{"formula": "KLaNb4O12", "sg": "Pmc2_1, No. 26", "xc": "r2SCAN", "energy of formation [eV/atom]": -3.05}
{"formula": "BiS6Sc3", "sg": "R3, No. 146", "xc": "r2SCAN", "energy of formation [eV/atom]": -1.71}